Relaxed structures from a DFT study of interstitial Na at the 90° Shockley partial in Si (Fd-3m)

They can include metastable forms and reference structures, such as a clean host or a free molecule. Learned potentials proposed many of the starting structures, and made any amorphous part.

The defect in the dipole's cell (NaSi576, net moment 1 μB), relaxed in r2SCAN:
577
Lattice="18.8433 -18.9121 -0.0004 21.0148 18.9121 -0.0003 0 0 15.3992" pbc="T T T"
Si 16.465 -12.984 0.05
Si 23.089 -12.99 0.044
Si 18.679 -12.198 0.039
Si 25.26 -12.156 0.036
Si 11.929 -9.843 0.036
Si 14.169 -9.046 0.001
Si 9.705 -5.788 0.047
Si 26.253 9.057 0.003
Si 28.493 9.857 0.033
Si 15.169 12.17 0.03
Si 21.755 12.211 0.038
Si 17.34 13.006 0.038
Si 23.97 12.998 0.047
Si 21.024 -16.151 0.104
Si 16.57 -15.342 0.095
Si 7.475 -6.656 0.051
Si 9.696 -3.372 0.067
Si 31.773 -2.897 0.121
Si 5.07 -2.749 0.106
Si 35.376 2.764 0.124
Si 8.651 2.898 0.127
Si 30.677 3.414 0.143
Si 4.353 3.57 0.102
Si 30.708 5.82 0.06
Si 32.948 6.671 0.06
Si 17.242 15.36 0.09
Si 23.874 15.358 0.09
Si 19.421 16.162 0.094
Si 37.954 -0.391 0.174
Si 2.493 0.404 0.186
Si 35.698 0.407 0.239
Si 4.748 -0.392 0.256
Si 31.294 -0.633 0.547
Si 9.094 0.619 0.53
Si 11.361 0.629 1.424
Si 29.037 -0.615 1.468
Si 15.739 -0.395 1.692
Si 24.663 0.405 1.715
Si 26.367 -5.924 1.848
Si 26.425 -3.587 1.812
Si 13.148 -3.473 1.824
Si 19.897 -3.54 1.83
Si 28.638 -2.901 1.794
Si 15.447 -2.741 1.82
Si 22.132 -2.734 1.823
Si 22.403 -0.384 1.766
Si 17.999 0.396 1.757
Si 18.282 2.745 1.818
Si 24.959 2.75 1.833
Si 11.779 2.91 1.783
Si 27.257 3.484 1.846
Si 13.992 3.597 1.802
Si 20.517 3.552 1.832
Si 14.054 5.935 1.842
Si 15.296 -9.836 1.93
Si 21.949 -9.843 1.918
Si 28.522 -9.796 1.866
Si 17.527 -9.053 1.918
Si 24.144 -9.036 1.908
Si 30.736 -6.786 1.862
Si 17.559 -6.69 1.876
Si 24.162 -6.693 1.869
Si 13.084 -5.853 1.879
Si 19.791 -5.899 1.868
Si 20.628 5.911 1.869
Si 27.331 5.864 1.888
Si 16.26 6.703 1.864
Si 22.861 6.702 1.88
Si 9.689 6.8 1.86
Si 16.282 9.046 1.903
Si 22.897 9.064 1.919
Si 11.905 9.81 1.866
Si 25.128 9.848 1.931
Si 18.477 9.856 1.915
Si 17.707 -16.141 2.024
Si 19.903 -15.347 2.017
Si 13.095 -13.013 1.985
Si 19.793 -12.992 1.97
Si 15.322 -12.207 1.968
Si 21.989 -12.197 1.962
Si 10.812 -9.022 1.962
Si 10.826 -6.619 1.961
Si 32.917 -5.984 1.961
Si 6.318 -5.887 1.981
Si 32.86 -3.654 2.03
Si 6.247 -3.514 2.018
Si 34.988 -2.756 2.025
Si 8.468 -2.65 2.028
Si 31.961 2.659 2.047
Si 5.448 2.769 2.037
Si 34.182 3.528 2.025
Si 7.574 3.662 2.04
Si 7.512 5.993 1.968
Si 29.587 6.642 1.972
Si 29.605 9.042 1.964
Si 18.441 12.211 1.957
Si 25.106 12.218 1.967
Si 20.639 13.004 1.967
Si 20.537 15.359 2.012
Si 22.734 16.152 2.02
Si 1.42 -0.399 2.101
Si 39.029 0.411 2.093
Si 34.629 -0.407 2.18
Si 5.813 0.422 2.206
Si 8.091 -0.312 2.389
Si 32.349 0.32 2.364
Si 12.373 -0.304 3.419
Si 28.032 0.308 3.462
Si 25.739 -0.393 3.618
Si 14.665 0.406 3.592
Si 29.646 -3.745 3.742
Si 25.42 -2.738 3.73
Si 12.025 -2.646 3.74
Si 19.074 -0.398 3.689
Si 21.326 0.41 3.694
Si 14.997 2.75 3.72
Si 17.218 3.54 3.746
Si 10.778 3.758 3.734
Si 18.64 -9.841 3.847
Si 25.227 -9.823 3.837
Si 14.169 -9.048 3.85
Si 20.854 -9.047 3.837
Si 27.423 -9.048 3.793
Si 14.197 -6.667 3.808
Si 20.883 -6.689 3.798
Si 27.423 -6.728 3.776
Si 29.642 -6.05 3.776
Si 16.451 -5.901 3.796
Si 23.097 -5.885 3.789
Si 16.549 -3.539 3.751
Si 23.199 -3.528 3.751
Si 18.81 -2.75 3.751
Si 28.389 2.652 3.756
Si 21.6 2.761 3.755
Si 23.86 3.55 3.761
Si 17.323 5.897 3.786
Si 23.965 5.912 3.801
Si 10.782 6.063 3.773
Si 13.001 6.74 3.772
Si 19.537 6.701 3.798
Si 26.22 6.678 3.816
Si 13.003 9.059 3.791
Si 19.57 9.06 3.836
Si 15.201 9.831 3.833
Si 21.785 9.852 3.848
Si 21.016 -16.151 3.948
Si 16.561 -15.348 3.937
Si 16.461 -12.988 3.896
Si 23.088 -12.991 3.893
Si 18.676 -12.201 3.888
Si 25.259 -12.157 3.886
Si 11.929 -9.848 3.884
Si 7.473 -6.652 3.903
Si 9.705 -5.787 3.898
Si 9.696 -3.371 3.917
Si 30.721 3.381 3.926
Si 4.348 3.569 3.949
Si 30.716 5.797 3.899
Si 32.948 6.665 3.903
Si 26.252 9.059 3.853
Si 28.49 9.863 3.887
Si 15.171 12.162 3.878
Si 21.754 12.212 3.887
Si 17.342 13.002 3.888
Si 23.969 12.998 3.897
Si 17.244 15.354 3.939
Si 23.873 15.358 3.938
Si 19.422 16.162 3.943
Si 31.776 -2.884 3.959
Si 5.069 -2.749 3.956
Si 37.958 -0.392 4.021
Si 2.49 0.403 4.034
Si 35.365 2.758 3.955
Si 8.654 2.897 3.977
Si 4.745 -0.392 4.105
Si 35.704 0.403 4.079
Si 31.323 -0.603 4.333
Si 9.095 0.619 4.38
Si 29.067 -0.606 5.319
Si 11.361 0.629 5.274
Si 15.74 -0.395 5.542
Si 28.646 -2.893 5.643
Si 22.399 -0.384 5.614
Si 18 0.396 5.607
Si 24.657 0.406 5.56
Si 11.779 2.911 5.634
Si 28.521 -9.798 5.715
Si 30.736 -6.79 5.709
Si 17.559 -6.691 5.725
Si 24.163 -6.691 5.718
Si 13.084 -5.854 5.729
Si 19.791 -5.899 5.718
Si 26.368 -5.921 5.697
Si 26.431 -3.582 5.662
Si 13.148 -3.473 5.673
Si 19.897 -3.54 5.679
Si 15.447 -2.741 5.669
Si 22.131 -2.734 5.672
Si 18.282 2.745 5.668
Si 24.963 2.75 5.679
Si 27.263 3.483 5.683
Si 13.992 3.597 5.653
Si 20.517 3.552 5.683
Si 14.054 5.935 5.693
Si 20.627 5.911 5.719
Si 27.333 5.863 5.735
Si 16.259 6.704 5.716
Si 22.861 6.702 5.73
Si 9.689 6.799 5.709
Si 11.905 9.807 5.714
Si 13.094 -13.018 5.83
Si 19.792 -12.993 5.818
Si 15.321 -12.209 5.814
Si 21.989 -12.197 5.811
Si 15.296 -9.838 5.778
Si 21.949 -9.843 5.767
Si 17.527 -9.054 5.766
Si 10.813 -9.025 5.81
Si 24.144 -9.035 5.757
Si 10.827 -6.621 5.81
Si 32.918 -5.99 5.805
Si 6.318 -5.885 5.833
Si 7.511 5.993 5.816
Si 29.591 6.633 5.809
Si 16.282 9.048 5.756
Si 29.607 9.036 5.809
Si 22.896 9.064 5.769
Si 25.128 9.848 5.782
Si 18.477 9.855 5.766
Si 18.441 12.21 5.808
Si 25.106 12.219 5.817
Si 20.639 13.003 5.817
Si 17.705 -16.143 5.866
Si 19.901 -15.348 5.863
Si 32.861 -3.662 5.862
Si 6.247 -3.514 5.869
Si 34.987 -2.76 5.872
Si 8.467 -2.649 5.878
Si 39.028 0.41 5.941
Si 31.961 2.656 5.871
Si 5.448 2.768 5.882
Si 34.182 3.523 5.865
Si 7.574 3.662 5.888
Si 20.537 15.359 5.86
Si 22.735 16.152 5.87
Si 1.42 -0.4 5.951
Si 34.636 -0.411 6.02
Si 5.813 0.422 6.054
Si 8.091 -0.311 6.239
Si 32.36 0.317 6.174
Si 12.374 -0.305 7.269
Si 28.013 0.312 7.295
Si 14.666 0.406 7.442
Si 19.075 -0.398 7.539
Si 25.727 -0.39 7.465
Si 21.327 0.41 7.545
Si 27.421 -9.053 7.642
Si 20.884 -6.689 7.647
Si 27.417 -6.735 7.625
Si 29.636 -6.066 7.624
Si 16.451 -5.902 7.645
Si 23.097 -5.885 7.638
Si 29.636 -3.766 7.588
Si 16.549 -3.539 7.6
Si 23.199 -3.528 7.6
Si 18.81 -2.75 7.6
Si 25.419 -2.736 7.578
Si 12.024 -2.646 7.59
Si 14.997 2.749 7.57
Si 28.377 2.652 7.602
Si 21.604 2.761 7.604
Si 17.218 3.54 7.596
Si 23.865 3.549 7.61
Si 10.777 3.759 7.584
Si 17.323 5.897 7.636
Si 10.782 6.064 7.623
Si 13 6.741 7.622
Si 19.537 6.701 7.648
Si 13.003 9.061 7.642
Si 16.463 -12.988 7.743
Si 23.088 -12.991 7.741
Si 18.677 -12.2 7.736
Si 25.259 -12.158 7.735
Si 11.93 -9.85 7.733
Si 18.641 -9.84 7.696
Si 25.225 -9.826 7.687
Si 14.169 -9.048 7.698
Si 20.855 -9.047 7.687
Si 14.197 -6.667 7.658
Si 9.705 -5.788 7.747
Si 30.705 3.391 7.737
Si 30.714 5.803 7.743
Si 23.967 5.911 7.651
Si 26.222 6.676 7.665
Si 32.949 6.662 7.748
Si 19.57 9.06 7.687
Si 26.253 9.056 7.703
Si 15.199 9.837 7.685
Si 21.785 9.851 7.698
Si 28.493 9.857 7.735
Si 15.168 12.171 7.73
Si 21.754 12.211 7.736
Si 17.341 13.003 7.739
Si 23.969 12.998 7.747
Si 21.023 -16.151 7.792
Si 16.565 -15.346 7.782
Si 7.475 -6.656 7.752
Si 9.696 -3.372 7.767
Si 31.77 -2.926 7.794
Si 5.07 -2.748 7.806
Si 35.372 2.754 7.794
Si 8.651 2.898 7.827
Si 4.352 3.569 7.796
Si 17.244 15.356 7.788
Si 23.874 15.358 7.787
Si 19.422 16.161 7.792
Si 37.958 -0.393 7.87
Si 2.493 0.404 7.881
Si 35.702 0.4 7.924
Si 4.748 -0.392 7.955
Si 31.239 -0.661 8.053
Si 9.094 0.619 8.23
Si 11.361 0.629 9.124
Si 29.03 -0.614 9.152
Si 15.74 -0.396 9.392
Si 24.656 0.406 9.413
Si 26.367 -5.924 9.546
Si 26.427 -3.586 9.51
Si 13.148 -3.474 9.523
Si 19.897 -3.54 9.529
Si 28.642 -2.901 9.488
Si 15.447 -2.741 9.519
Si 22.132 -2.734 9.521
Si 22.399 -0.384 9.466
Si 18 0.396 9.457
Si 18.283 2.745 9.518
Si 24.965 2.75 9.53
Si 11.778 2.911 9.483
Si 27.267 3.481 9.537
Si 13.992 3.597 9.503
Si 20.518 3.551 9.532
Si 14.054 5.935 9.543
Si 15.295 -9.839 9.628
Si 21.95 -9.841 9.617
Si 28.522 -9.796 9.565
Si 17.527 -9.054 9.616
Si 24.145 -9.036 9.607
Si 30.736 -6.786 9.561
Si 17.558 -6.691 9.575
Si 24.162 -6.692 9.568
Si 13.084 -5.855 9.578
Si 19.791 -5.899 9.567
Si 20.628 5.91 9.569
Si 27.334 5.861 9.586
Si 16.259 6.705 9.566
Si 22.861 6.701 9.58
Si 9.689 6.8 9.56
Si 16.281 9.049 9.605
Si 22.897 9.064 9.618
Si 11.906 9.81 9.566
Si 25.129 9.847 9.631
Si 18.477 9.856 9.616
Si 17.726 -16.14 9.701
Si 19.917 -15.344 9.708
Si 13.091 -13.019 9.681
Si 19.795 -12.989 9.666
Si 15.322 -12.211 9.661
Si 21.992 -12.195 9.66
Si 10.813 -9.026 9.659
Si 10.827 -6.621 9.66
Si 32.914 -5.975 9.659
Si 6.318 -5.887 9.681
Si 32.856 -3.642 9.724
Si 6.247 -3.514 9.718
Si 34.991 -2.758 9.723
Si 8.467 -2.649 9.728
Si 31.928 2.632 9.666
Si 5.445 2.769 9.734
Si 34.196 3.519 9.707
Si 7.573 3.662 9.739
Si 7.511 5.994 9.666
Si 29.593 6.625 9.662
Si 29.609 9.031 9.66
Si 18.44 12.211 9.658
Si 25.107 12.218 9.666
Si 20.64 13 9.666
Si 20.54 15.355 9.707
Si 22.736 16.151 9.719
Si 1.428 -0.4 9.799
Si 39.038 0.412 9.783
Si 34.619 -0.41 9.859
Si 32.244 0.201 9.897
Si 5.812 0.422 9.905
Si 8.091 -0.311 10.089
Si 12.373 -0.305 11.119
Si 28.018 0.306 11.147
Si 25.73 -0.392 11.316
Si 14.666 0.406 11.292
Si 29.642 -3.746 11.44
Si 23.199 -3.527 11.45
Si 25.42 -2.738 11.428
Si 12.024 -2.647 11.44
Si 19.074 -0.399 11.39
Si 21.326 0.41 11.396
Si 14.997 2.749 11.419
Si 17.218 3.54 11.445
Si 10.777 3.759 11.434
Si 18.648 -9.828 11.546
Si 25.227 -9.823 11.537
Si 14.169 -9.049 11.549
Si 20.861 -9.04 11.537
Si 27.423 -9.048 11.493
Si 14.197 -6.668 11.507
Si 20.886 -6.684 11.497
Si 27.422 -6.728 11.475
Si 29.641 -6.051 11.475
Si 16.451 -5.902 11.495
Si 23.099 -5.883 11.488
Si 16.549 -3.539 11.45
Si 18.81 -2.75 11.45
Si 28.386 2.646 11.456
Si 21.603 2.76 11.454
Si 23.864 3.549 11.459
Si 17.323 5.897 11.485
Si 23.967 5.911 11.5
Si 10.782 6.064 11.473
Si 13 6.741 11.472
Si 19.537 6.701 11.498
Si 26.222 6.676 11.514
Si 13.003 9.061 11.492
Si 19.57 9.06 11.536
Si 15.199 9.838 11.534
Si 21.785 9.851 11.548
Si 21.019 -16.151 11.648
Si 16.667 -15.301 11.638
Si 16.478 -12.954 11.595
Si 23.088 -12.99 11.592
Si 18.693 -12.183 11.587
Si 25.26 -12.156 11.585
Si 11.929 -9.849 11.582
Si 7.475 -6.656 11.601
Si 9.705 -5.788 11.596
Si 9.696 -3.372 11.616
Si 30.723 3.364 11.621
Si 4.35 3.569 11.648
Si 30.72 5.786 11.595
Si 32.947 6.663 11.599
Si 26.253 9.057 11.552
Si 28.493 9.857 11.583
Si 15.167 12.173 11.579
Si 21.754 12.211 11.587
Si 17.341 13.004 11.589
Si 23.97 12.998 11.597
Si 17.243 15.358 11.641
Si 23.874 15.358 11.638
Si 19.427 16.147 11.642
Si 31.772 -2.889 11.665
Si 5.07 -2.748 11.656
Si 37.996 -0.407 11.718
Si 2.492 0.404 11.734
Si 35.497 2.837 11.659
Si 8.651 2.898 11.676
Si 4.747 -0.392 11.805
Si 35.763 0.404 11.772
Na 33.279 1.51 11.811
Si 31.281 -0.618 12.035
Si 9.094 0.62 12.08
Si 29.037 -0.613 13.009
Si 11.361 0.629 12.973
Si 15.74 -0.396 13.242
Si 28.639 -2.899 13.343
Si 22.401 -0.383 13.317
Si 18 0.395 13.307
Si 24.659 0.405 13.263
Si 11.778 2.911 13.333
Si 28.522 -9.795 13.415
Si 30.736 -6.784 13.411
Si 17.56 -6.688 13.426
Si 24.163 -6.692 13.418
Si 13.084 -5.855 13.428
Si 19.792 -5.898 13.418
Si 26.367 -5.923 13.397
Si 26.426 -3.586 13.361
Si 13.148 -3.474 13.373
Si 19.897 -3.539 13.379
Si 15.447 -2.742 13.369
Si 22.132 -2.733 13.371
Si 18.283 2.744 13.367
Si 24.964 2.75 13.379
Si 27.265 3.482 13.385
Si 13.992 3.597 13.352
Si 20.518 3.551 13.382
Si 14.054 5.935 13.392
Si 20.628 5.91 13.419
Si 27.333 5.861 13.435
Si 16.259 6.705 13.414
Si 22.861 6.701 13.43
Si 9.689 6.801 13.409
Si 11.905 9.812 13.415
Si 13.095 -12.992 13.535
Si 19.796 -12.988 13.52
Si 15.329 -12.2 13.519
Si 21.992 -12.195 13.512
Si 15.298 -9.831 13.479
Si 21.95 -9.841 13.468
Si 10.813 -9.027 13.509
Si 17.53 -9.05 13.467
Si 24.145 -9.035 13.458
Si 10.826 -6.621 13.509
Si 32.916 -5.977 13.511
Si 6.318 -5.887 13.531
Si 7.511 5.994 13.517
Si 29.592 6.624 13.508
Si 16.281 9.049 13.454
Si 29.609 9.031 13.508
Si 22.897 9.064 13.468
Si 25.129 9.847 13.481
Si 18.477 9.856 13.465
Si 18.441 12.211 13.508
Si 25.107 12.218 13.516
Si 20.64 13.001 13.518
Si 17.727 -16.139 13.588
Si 19.918 -15.344 13.572
Si 32.857 -3.644 13.578
Si 6.247 -3.514 13.568
Si 34.986 -2.749 13.572
Si 8.467 -2.649 13.577
Si 39.034 0.411 13.65
Si 5.446 2.769 13.584
Si 34.208 3.558 13.601
Si 7.573 3.662 13.589
Si 20.54 15.357 13.565
Si 22.736 16.151 13.571
Si 1.425 -0.4 13.653
Si 34.621 -0.398 13.738
Si 31.909 2.71 13.688
Si 5.813 0.422 13.755
Si 8.091 -0.311 13.939
Si 32.27 0.289 13.976
Si 12.373 -0.305 14.968
Si 28.026 0.309 15.001
Si 14.665 0.406 15.141
Si 19.075 -0.398 15.24
Si 25.735 -0.392 15.166
Si 21.328 0.41 15.246
Si 27.423 -9.048 15.343
Si 20.884 -6.688 15.347
Si 27.422 -6.729 15.326
Si 29.641 -6.053 15.326
Si 16.452 -5.9 15.345
Si 23.098 -5.885 15.338
Si 29.642 -3.749 15.292
Si 16.55 -3.538 15.301
Si 23.198 -3.528 15.3
Si 18.81 -2.75 15.3
Si 25.419 -2.738 15.279
Si 12.024 -2.647 15.29
Si 14.997 2.749 15.269
Si 28.367 2.653 15.312
Si 21.603 2.761 15.304
Si 17.218 3.54 15.294
Si 23.864 3.549 15.309
Si 10.777 3.759 15.283
Si 17.324 5.896 15.334
Si 10.782 6.064 15.322
Si 13 6.742 15.322
Si 19.537 6.701 15.347
Si 13.003 9.062 15.342
Si 18.642 -9.838 15.397
Si 25.227 -9.823 15.387
Si 20.856 -9.046 15.387
Si 14.197 -6.665 15.358
Si 23.967 5.911 15.35
Si 26.222 6.676 15.364
Si 19.57 9.06 15.386
Si 15.2 9.836 15.383
Si 21.785 9.851 15.397
